First-principles data

According to GLLB-SC, Li8ZrSnO8 (Amm2, orthorhombic) (remark: doubtful) has a m_h* (harmonic average over directions) of 6.529 mₑ. According to DFT (r2SCAN), paraelectric LiNbO3 (R-3c, rhombohedral) has a m_h* (harmonic average over directions) of 1.791 mₑ. At the HLE16 level, KAg3CdC6N6 (P312, trigonal) shows a m_h* (harmonic average over directions) of 1.867 mₑ. At the HLE17 level, α-WCl6 (external pressure of 1.5 GPa) (remark: doubtful) shows a m_h* (harmonic average over directions) of 3.894 mₑ. At the r²SCAN+rVV10 level, C3H6MoN2O6 (P21/m, monoclinic) (remark: doubtful: the result may have an error that comes from the set-up or the analysis) shows a m_h* (harmonic average over directions) of 6.938 mₑ. According to DFT (r2SCAN), GaAl3BP5 (R3m) (+0.5% biaxial strain in the (10-10) plane) has a m_h* (harmonic average over directions) of 0.322 mₑ, an E_strain of 0.557 meV per atom and an average in-plane stress (tensile positive) of 1.021 GPa. According to DFT (PBEsol), Ca2SnO4 (Pbam, orthorhombic) (under biaxial strain of +1.5% in the (010) plane) (remark: doubtful) has a m_h* (harmonic average over directions) of 1.905 mₑ. At the DFT (PBEsol) level, RbScS2 (P63/mmc, hexagonal) shows a m_h* (harmonic average over directions) of 0.562 mₑ.